DFT results

- NiIrO4 (P2/c): r2SCAN (remark: the magnetic order is undecided) net moment 0.00 μB/atom
- BaMnC (P4/nmm): r2SCAN+rVV10 energy of formation -0.04 eV/atom
- cubic CsSnCl3, (110)-oriented surface: r2SCAN+rVV10 surface energy 0.12 J/m2
- In2Ga4O9 (P-3c1): r2SCAN net moment 0.00 μB/atom